First-principles data

compound	symmetry	case	theory	remark	result	measured
MnK2Se2O7	P-421m	-	PBE+U	-	net spin moment 0.00 μB per atom	-
FeMn2Te3	R32	-	PBE	-	cell length a 7.259 Å; cell parameter along the c axis 16.62 Å; ρ 7.203 g/cc; average nearest-neighbor distance 2.708 Å; shortest Fe–X distance (X in the first shell) 2.626 Å; maximum distance from Fe to its first-shell neighbors 2.978 Å	-
rutile TiO2	-	-	HSEsol	-	calculated bandgap energy 3.27 eV	band gap 3.0 eV (rutile, direct)
AlScIn2N4	Pm	-	LDA	doubtful: it includes the strain energy of another functional's geometry	E_form -1.12 eV per atom	-
AlGa2ScN4	P-42m	-	revTPSS	-	CBM effective mass 0.25 m_e	-
AlGaB2N4	Amm2	uniaxial strain ε = -1% along [100]	vdW-DF-cx	-	volume 8.3 A^3/atom	-
BP	P-6m2	-	GFN1-xTB (tight binding)	-	elastic tensor component C33 22.85 GPa; elastic tensor component C44 1.22 GPa	-
ZnCdTe2	P-4m2	+1.2% isotropic strain within the (110) plane	PBEsol	-	frequency of the lowest Γ-point optical mode (negative values denote imaginary frequencies) 42.31 1/cm	-